First-principles data

1. NaCaInF6 (P3, No. 143): SevenNet-0 (machine-learned potential) lowest optical phonon at the zone centre (negative if imaginary) 60.40 cm⁻¹
2. Sr4Zn (Pm-3m): DFT-r2SCAN lowest optical phonon at the zone centre (negative if imaginary) 38.75 cm⁻¹, electron-phonon coupling constant λ 0.433, electrons' mean free path at 300 K 4.623 nm